Calculated properties

We ran HSEsol on NaLiSn2Te3 (R3m) and found that its heat of formation is -0.57 eV atom⁻¹.
We ran r2SCAN+rVV10 on CaZnBr4 (Pnma) and found that its heat of formation is -1.62 eV atom⁻¹.